{"compound": "ordered LaMg₀.₅Zn₀.₅", "space_group": "P4/mmm, no. 123", "method": "DFT (PBE)", "polycrystalline transverse sound velocity [km s⁻¹]": 2.048, "elastic Debye temperature θ_D [K]": 221.2}
{"compound": "MgPbO₂", "space_group": "P4mm, no. 99", "system": "two-dimensional crystal, 1 layer", "method": "DFT-LDA", "remark": "doubtful", "ionization energy [eV]": 4.37}
{"compound": "gray antimony (Sb)", "system": "(11-20) surface plane, 4.4 Å film", "method": "DFT (PBE)", "vacuum work function [eV]": 4.26, "experiment": "Sb (R-3m): work function 4.55 eV (polycrystal, preferred literature value)"}
{"compound": "MnFeGe₂", "space_group": "P2₁, no. 4", "system": "(100) surface plane, 4.6 Å film", "method": "DFT (PBE)", "remark": "doubtful: it includes the strain energy of another functional's geometry", "E_surf [J/m²]": 1.06}
{"compound": "SrH2", "space_group": "Fm-3m", "system": "(111) surface, 16.9 Å film", "method": "DFT (PBEsol)", "CBM depth below vacuum [eV]": 2.93}
{"compound": "ordered Hf₀.₅Zr₀.₅O₂", "space_group": "P2₁/m, no. 11", "method": "DFT (PBEsol)", "cell volume per atom [Å^3/atom]": 11.0}
{"compound": "Th", "space_group": "Fm-3m", "system": "(110) surface, 5.3 Å film", "method": "DFT (PBEsol)", "density of electronic states g(E) within roughly 0.2 eV on either side of the Fermi level [states/eV per atom]": 2.034}
{"compound": "HfZr₅Au₂Ag", "space_group": "Fmm2, no. 42", "method": "DFT (r2SCAN)", "cell parameter a [Å]": 4.630, "b [Å]": 13.86, "c-axis length [Å]": 11.79, "crystallographic density D_x [g/cm³]": 9.975, "mean nearest-neighbour distance [Å]": 2.960, "shortest interatomic distance [Å]": 2.923}
{"compound": "Ni₃CuAuAg₃Sn₄", "space_group": "P2/m, no. 10", "method": "BLYP", "remark": "doubtful: the cell and its end members may not have kept one structure", "ΔH_mix relative to Ni₃Au₂Ag₃Sn₄ (P2/m) and Ni₃Cu₂Ag₃Sn₄ (P2/m) [meV per atom]": 16.51}
{"compound": "Cd₆SSe₂Te₃", "space_group": "Cm, no. 8", "method": "PBE+D3(BJ)", "heat of formation [eV per atom]": -0.43}
{"compound": "simple cubic germanium", "system": "neutral lattice vacancy, 32-atom cell", "method": "GFN1-xTB (tight binding)", "density of electronic states g(E) within roughly 0.4 eV on either side of the Fermi level [states/eV per atom]": 0.480}
{"compound": "ordered SrSe₀.₅S₀.₅", "space_group": "P4/nmm, no. 129", "system": "neutral vacancy on the S sublattice (site 1 of 2), 32-atom cell, from the pure elements", "method": "PBE+D3(BJ)", "remark": "doubtful: it includes the strain energy of another functional's geometry", "energy of formation [eV]": 5.66}
{"compound": "MoCrSi₂", "space_group": "P2₁, no. 4", "method": "r²SCAN+rVV10", "density of electronic states g(E) within roughly 0.2 eV on either side of the Fermi level [states/eV per atom]": 0.817}
{"compound": "Al₈N₂As₄SbP", "space_group": "Fmm2, no. 42", "method": "DFT (PBEsol)", "cell volume per atom [Å^3/atom]": 19.1}
{"compound": "ZnSnBi₂", "space_group": "R3m, no. 160", "system": "(11-20) surface plane, 4.6 Å film", "method": "DFT (PBEsol)", "mean nearest-neighbour distance [Å]": 2.746, "slab thickness between the outermost nuclei [Å]": 3.210, "shortest interatomic distance [Å]": 2.679}
{"compound": "WMoGeSi3", "space_group": "Amm2", "system": "(010) surface, 4.6 Å film", "method": "PET-MAD-S 1.6 (machine-learned potential)", "E_surf [J/m²]": 2.07}
{"compound": "hexagonal close-packed lead", "system": "(0001) surface plane, 11.7 Å film", "method": "DFT (PBE)", "E_surf [J/m²]": 0.24, "experiment": "Pb (fcc, Fm-3m): mean surface energy 0.6 J/m²"}
{"compound": "ordered Al₀.₇₅Ga₀.₂₅N", "space_group": "P3m1, no. 156", "method": "PBE+D3(BJ)", "remark": "doubtful: it includes the strain energy of another functional's geometry", "ΔH_mix relative to AlN (P63mc) and GaN (P63mc) [meV per atom]": 6.416}
{"compound": "ordered CdS₀.₅Se₀.₅", "space_group": "P3m1, no. 156", "system": "As atom occupying a Se lattice site (site 2 of 4), 8.33% As", "method": "DFT (PBE)", "cell parameter a [Å]": 4.280, "c-axis length [Å]": 28.14, "⟨d_NN⟩ (dopant site, 4-fold coordination) [Å]": 2.624, "volumetric strain based on volume per atom [%]": -0.086}
{"compound": "tantalum disulfide (TaS₂)", "space_group": "R-3m, no. 166", "method": "MS2", "remark": "doubtful: it includes the strain energy of another functional's geometry", "heat of formation [eV per atom]": -1.06, "experiment": "TaS2 (phase not stated): formation enthalpy -354 kJ/mol (298.15 K)"}
{"compound": "Cd₃SeTe₂", "space_group": "Imm2, no. 44", "system": "(010) surface plane, 20.2 Å film", "method": "DFT (r2SCAN)", "CBM depth below vacuum [eV]": 4.28}
{"compound": "Be2Cd4ZnHgSe8", "space_group": "Cm", "method": "PET-OMAD-S (machine-learned potential)", "VRH shear modulus G [GPa]": 19.47, "E_VRH [GPa]": 52.28, "frequency of the highest optical mode at Γ in the computed cell [cm⁻¹]": 473.6, "ΔH_mix relative to BeCd₂ZnSe₄ (Pm) and BeCd₂HgSe₄ (Pm) [meV per atom]": 1.844}
{"compound": "SnPt₃S₂Se₆", "space_group": "P3m1, no. 156", "system": "As atom occupying a Se lattice site (site 6 of 6), 1 in 24", "method": "r²SCAN+D3(BJ)", "density of electronic states g(E) within roughly 0.4 eV on either side of the Fermi level [states/eV per atom]": 0.149}
{"compound": "HfO2", "space_group": "Pca21", "system": "neutral H interstitial, 24-atom cell, O-rich", "method": "DFT (PBEsol)", "energy of formation [eV]": 2.63}